Simulation summary

We ran DFT (r2SCAN) on Mg₃ZrO₅ (Cmcm, orthorhombic) and found that its volume per atom is 10 Å³/atom.

When LiMoAsS (R3m, rhombohedral) is calculated with hybrid DFT (HSE06), the calculated band gap is 1.4 eV.

When TaV₂C₂ (C2/m, monoclinic) is calculated with DFT (r2SCAN), the net spin moment is 0.0 μB/atom.

We ran DFT (r2SCAN) on YAu3O6 (R-3) and found that its enthalpy of formation is -1.0 eV per atom.

When In₂IrO₆ (P4₂/mnm, tetragonal) is calculated with hybrid DFT (HSE06), the calculated minimum direct band gap is 1.34 eV.

We ran DFT (r2SCAN) on TiNb₂Al (P4₂/mmc, tetragonal) and found that its enthalpy of formation is -0.2 eV per atom.

We ran PBEsol+DMFT at 600 K with a fixed double counting on Ti₅Co₂Pd₁₃ (C2/m, monoclinic) (double counting: fixed, bands: pbesol, kelvin: 600) and found that its magnetic-ion contribution to the states at the poorer edge of the DMFT gap (0 if there is no gap or a wide band sets it) is 0.00 %.

When K₈Ti₉Te₁₈ (Cm, monoclinic) is calculated with r2SCAN+rVV10, the volume per atom is 30 Å³/atom.

When MnPd₄H (Amm2, orthorhombic) is calculated with DFT (r2SCAN), the G-modulus is 57 GPa and the elastic modulus is 152 GPa.

We ran r2SCAN+rVV10 on CaY₂Te₄ (Fd3̄m, cubic) and found that its bulk modulus B0 is 41 GPa.

When AlTa₃N₆ (Cmcm, orthorhombic) is calculated with DFT (r2SCAN), the enthalpy of formation is -1.2 eV per atom.

When lithiophilite (lithium manganese(II) phosphate) is calculated with r2SCAN+U, the volumetric mass density is 3.46 g/cc and the ΔE vs. competing phases is -14 meV per atom. Experimentally, LiMnPO4 (Pnma) has a density of 3.5 g/cm³ (lithiophilite).

We ran r2SCAN+U+rVV10 on CuFeO(OH)₂F (P1, triclinic) and found that its spin-spiral stabilization energy relative to the most stable collinear configuration is 2.8 meV per magnetic atom, its spin rotation per unit length along the spiral propagation direction is 308 ° per nm, its spin-spiral wavelength λ is 12 angstrom and its angular deviation δθ from collinearity for the nearest twisted spin pair in the magnetic spiral is 86 °.

When Zr₆TaNb₂C₂N₇ (R3̄m, rhombohedral) is calculated with DFT (r2SCAN), the enthalpy of formation is -1.6 eV per atom.

We ran r2SCAN+U on Mo3O5 (P21/c) and found that its enthalpy of formation is -1.9 eV per atom.

When YZr₃C₂O₂ (R3̄m, rhombohedral) is calculated with DFT (r2SCAN), the volumetric mass density is 6.66 g/cc, the ΔE vs. competing phases is 141 meV per atom, the energy of cohesion is 7.25 eV per atom and the DOS at the Fermi level is 0.33 per eV per atom.

When the (001) surface of BaPtI4 (I4/mcm) is calculated with DFT (r2SCAN) (remark: may be polar), the surface formation energy is 0.9 J/m².

We ran DFT (r2SCAN) on Co3Se4 (Cmmm) and found that its net spin moment is 0.0 μB/atom.

When Se2S (C2) is calculated with r2SCAN+rVV10, the G-modulus is 10 GPa and the elastic modulus is 26 GPa.

We ran DFT (r2SCAN) on MgTiTa2N4 (Pmma) and found that its bulk modulus B0 is 296 GPa.

We ran DFT (r2SCAN) on TaMoO₄ (P2/c, monoclinic) and found that its largest local moment is 0.54 μB and its magnetisation μ0M is 0.17 T.

When Mg₃VN₂Se₂ (P2₁, monoclinic) is calculated with r2SCAN+rVV10, the volume per atom is 17 Å³/atom.

We ran r2SCAN+rVV10 on NiSi₂Se₅F (Pc, monoclinic) and found that its volume per atom is 23 Å³/atom.

We ran DFT (r2SCAN) on Be3N2 (Pmma) and found that its volumetric mass density is 2.74 g/cc and its energy of cohesion is 5.35 eV per atom. Experiment gives Be3N2 (cubic D5_3, Ia-3) a density of 2.73 g/cm³.